Task: estimate the harmonic transition-state theory on optB88-vdW//rev-vdW-DF2 result for the reaction CH3NHCH2* → CH3NHCH* + H* on Ru(10-11) (remark: the same calculation in rev-vdW-DF2 missed its lab check on barriers).
Answer: log10 k_fwd (s⁻¹) at 200 °C 9.9, log10 k_fwd (s⁻¹) at 300 °C 10.5, log10 k_fwd (s⁻¹) at 400 °C 10.9 and lg(k_rev/s⁻¹) at 300 °C, site-normalised, unit coverages 7.0

Q: What does harmonic transition-state theory on r2SCAN+rVV10//rev-vdW-DF2 give for the reaction AlH* → Al* + H* on Ir(111) (remark: the same calculation in rev-vdW-DF2 missed its lab check on barriers; an earlier saddle may be higher)?
A: The log10 k_fwd (s⁻¹) at 200 °C is 11.8, the log10 k_fwd (s⁻¹) at 300 °C is 12.0, the log10 k_fwd (s⁻¹) at 400 °C is 12.2 and the lg(k_rev/s⁻¹) at 300 °C, site-normalised, unit coverages is 11.7.